First-principles data

Formula	Space group	Functional	Remark	Result
VP	I41md, no. 109	PBEsol+DMFT	-	max. long-lived d moment (PM state) 0.082 μB; maximum short-time (τ = 0) d-shell moment 1.833 μB; quasiparticle mass renormalization 1.198
marcasite-type RuN2	-	PBEsol+DMFT	-	max. long-lived d moment (PM state) 0.134 μB; maximum short-time (τ = 0) d-shell moment 1.465 μB; quasiparticle mass renormalization 1.194
CrIr5	P-62m	PBEsol+DMFT	-	max. long-lived d moment (PM state) 0.280 μB; maximum short-time (τ = 0) d-shell moment 2.061 μB; quasiparticle mass renormalization 1.086
Ca2CoNi2	C2/m, no. 12	PBEsol+DMFT	not the ground state	max. long-lived d moment (PM state) 0.838 μB; maximum short-time (τ = 0) d-shell moment 1.519 μB; quasiparticle mass renormalization 2.258
Co2NiZnN	P4/mmm, no. 123	PBEsol+DMFT	-	max. long-lived d moment (PM state) 0.697 μB; maximum short-time (τ = 0) d-shell moment 1.521 μB; quasiparticle mass renormalization 2.446
B19 VPt	-	PBEsol+DMFT	-	max. long-lived d moment (PM state) 0.478 μB; maximum short-time (τ = 0) d-shell moment 1.969 μB; quasiparticle mass renormalization 1.488
AgMnInSe3	P1, no. 1	PBEsol+DMFT	-	max. long-lived d moment (PM state) 4.753 μB; maximum short-time (τ = 0) d-shell moment 4.780 μB
MnIn12	Im-3	PBEsol+DMFT	-	max. long-lived d moment (PM state) 3.540 μB; maximum short-time (τ = 0) d-shell moment 3.681 μB
HfV2C2	R-3m, no. 166	PBEsol+DMFT	-	max. long-lived d moment (PM state) 0.160 μB; maximum short-time (τ = 0) d-shell moment 1.755 μB; quasiparticle mass renormalization 1.197
SrTiPt2Ga	I-4m2, no. 119	PBEsol+DMFT	-	max. long-lived d moment (PM state) 0.304 μB; maximum short-time (τ = 0) d-shell moment 1.623 μB; quasiparticle mass renormalization 1.144
HfCoP	P-6m2	PBEsol+DMFT	-	max. long-lived d moment (PM state) 0.140 μB; maximum short-time (τ = 0) d-shell moment 1.358 μB; quasiparticle mass renormalization 1.243
Zr2NbAg	P4/mmm	PBEsol+DMFT	-	max. long-lived d moment (PM state) 0.180 μB; maximum short-time (τ = 0) d-shell moment 1.761 μB; quasiparticle mass renormalization 1.054